{"formula": "PtNi2Cu3Al6", "sg": "Fmm2", "case": "Fe substituting for Cu (next to 8 Al, 4 Cu and 2 Ni), 1 in 6", "xc": "MS-B86bl", "density of states within about 0.4 eV of the Fermi level [states/eV per atom]": 0.299, "spin polarisation near the Fermi level [%]": -7.61, "net spin moment of the cell [μB]": 1.614, "largest spin moment on one atom [μB]": 1.477}
{"formula": "Al4 Ga3 La2 Zn1", "sg": "P-4m2", "case": "point defect Hg_Ga (5-fold site), 1 in 12", "xc": "DFT-PBEsol", "density of states within about 0.4 eV of the Fermi level [states/eV per atom]": 0.398}
{"formula": "Hf2V3Rh", "sg": "R-3m", "xc": "HISS", "density of states within about 0.4 eV of the Fermi level [states/eV per atom]": 0.399}
{"formula": "Ge3 Ru1 Sr1", "sg": "I4mm", "case": "point defect Cu_Ru, 1 in 5", "xc": "HISS", "density of states within about 0.4 eV of the Fermi level [states/eV per atom]": 0.361}
{"formula": "Ag9In2Ga", "sg": "P4/mmm", "case": "neutral In interstitial, 24-atom cell", "xc": "SCAN+rVV10", "remark": "doubtful", "density of states within about 0.4 eV of the Fermi level [states/eV per atom]": 0.260}
{"formula": "GdAl3C3", "sg": "P63/mmc", "case": "neutral C vacancy (3-fold site), 42-atom cell", "xc": "hybrid DFT (HSE06)", "density of states within about 0.4 eV of the Fermi level [states/eV per atom]": 0.092, "spin polarisation near the Fermi level [%]": 18.96, "net spin moment of the cell [μB]": 43.51, "largest spin moment on one atom [μB]": 7.066}
{"formula": "Hf2S3", "sg": "R-3", "case": "neutral H interstitial, 30-atom cell", "xc": "DFT-PBEsol", "remark": "doubtful: it relaxed to a cell whose proportions differ from the given one's by over 8%", "density of states within about 0.4 eV of the Fermi level [states/eV per atom]": 0.351}
{"formula": "ordered Ta0.75Nb0.25Mo", "sg": "P4/mmm", "case": "point defect Zr_Ta (site 3 of 3), 1 in 12", "xc": "DFT (r2SCAN)", "density of states within about 0.4 eV of the Fermi level [states/eV per atom]": 0.760}